Computed values

Within DFT (r2SCAN), Ti5TaAl2 (space group Pbam) is found to have a compression modulus of 121 GPa.

Al8Au4BaGe (space group No. 99) was studied in DFT (r2SCAN), where its compression modulus equals 91 GPa.

Within DFT (r2SCAN), Nb4SnB3 (space group P63/mmc) is found to have a compression modulus of 194 GPa.

Au4HfY (space group No. 123) was studied in DFT (r2SCAN), where its compression modulus equals 139 GPa.

Within DFT (r2SCAN), La3Mg7Rh4 (space group No. 12) is found to have a compression modulus of 66 GPa.

weberite strontium pyroantimonate was studied in DFT (r2SCAN), where its compression modulus equals 149 GPa.

Cl11PW4 (space group No. 1) was studied in r²SCAN+U+rVV10, where its compression modulus equals 17 GPa.

dipotassium rhodizonate (C3KO3) was studied in DFT (r2SCAN), where its compression modulus equals 21 GPa.

Co2CuFeN (space group No. 123) was studied in DFT (r2SCAN), where its compression modulus equals 200 GPa.

Within DFT (r2SCAN), Sc8FeGa3 (space group P63mc) is found to have a compression modulus of 70 GPa.

FeNi2O6Rh (space group No. 146) was studied in r²SCAN+U, where its compression modulus equals 201 GPa.

I8K6Sn (space group No. 225) was studied in r²SCAN+rVV10, where its compression modulus equals 12 GPa.

Ca6OZn2 (space group No. 14) was studied in DFT (r2SCAN), where its compression modulus equals 28 GPa.

Within DFT (r2SCAN), La2TiRh4Si3 (space group P-4m2) is found to have a compression modulus of 146 GPa.

AuPd6Pt (space group No. 12) was studied in DFT (r2SCAN), where its compression modulus equals 189 GPa.

Within DFT (r2SCAN), YFeNiP2 (space group I-4m2) is found to have a compression modulus of 142 GPa.